Within DFT (r2SCAN), a (001)-oriented film of MoCoGe (about 14 Å thick (on the ordered crystal's own axes), with Ta for the outermost Mo) (remark: doubtful) is found to have a work function of 4.3 eV.

Within DFT (r2SCAN), the (100) surface of V9W (P21/m) (14.0 Å film) is found to have a work function of 3.9 eV.

Within DFT (r2SCAN), a (10-10) slab of La3IrNi2Zn3 (P-62m, #189) (6.2 Å film) is found to have a work function of 2.7 eV.

A (100) slab of Sc2CoAl4Ge2 (I4/mmm, #139) (6.0 Å film) was studied in HISS, where its work function equals 4.4 eV.